Q: What does DFT (r2SCAN) give for Mg<sub>2</sub>MnTcN<sub>4</sub> in P2, monoclinic?
A: The electron effective mass m<sub>e</sub>* along the b direction is 0.94 m₀, the conduction-band effective mass along the bc-plane normal is 1.0 m₀ and the electron effective mass m<sub>e</sub>* along the c direction is 5.4 m₀.

Task: estimate the r2SCAN+U result for CoV<sub>3</sub>O<sub>8</sub> in P1, triclinic.
Answer: electron mass 5° off the a-axis 2.4 m₀, electron effective mass at 21° from [1−11] 6.0 m₀ and electron effective mass at 18° from [1−1−1] 15 m₀

Q: What does DFT (r2SCAN) give for Ra<sub>2</sub>AmTaO<sub>6</sub> in R-3, rhombohedral?
A: The electron mass m* in the basal (ab) plane is 3.8 m₀ and the electron effective mass m<sub>e</sub>* along the c direction is 3.4 m₀.

Q: What does DFT (r2SCAN) give for CsTeF<sub>6</sub> in R-3m, rhombohedral?
A: The electron mass m* in the basal (ab) plane is 8.1 m₀ and the electron effective mass m<sub>e</sub>* along the c direction is 4.3 m₀.

Task: estimate the DFT (r2SCAN) result for RbNaBiF<sub>6</sub> in P-31c, trigonal.
Answer: electron mass m* in the basal (ab) plane 12 m₀ and electron effective mass m<sub>e</sub>* along the c direction 21 m₀

Task: estimate the r2SCAN+rVV10 result for K<sub>8</sub>Br<sub>4</sub>Cl<sub>3</sub> in C2/m, monoclinic.
Answer: electron mass 7° off the a-axis 1.4 m₀ and electron mass transverse to that direction 0.84 m₀

Task: estimate the r2SCAN+rVV10 result for Rb₂TcS₃ in #12.
Answer: electron effective mass at 9° from [101] 0.69 m₀, electron effective mass at 12° from [10−1] 5.7 m₀ and electron effective mass m<sub>e</sub>* along the b direction 7.3 m₀

Task: estimate the DFT (r2SCAN) result for Fr3BiF7 in Cm.
Answer: electron effective mass along a 2.7 m₀ and electron effective mass m<sub>e</sub>* along the b direction 8.9 m₀